DFT results

At the r²SCAN with semicore states level, an O atom (bonded to 2 In and 1 Zn at 1.96 to 2.08 Å) in InGaZnO4 in the amorphous phase (non-defective cell, melt-quench realization 3) (remark: such values missed their lab check; a learned potential made the glass) shows a quadrupole coupling C_Q of ¹⁷O of 5.58 MHz.